Calculated properties

Q: What does HSE06+D3 give for Bi2Te3 in P-3m1?
A: The theoretical smallest direct gap is 1.100 eV and the hole effective mass (harmonic mean over directions) is 0.466 m_e.
Experiment gives Bi2Te3 (R-3m) a smallest direct gap of 0.18 eV and a hole mass of 0.21 m_e (300 K).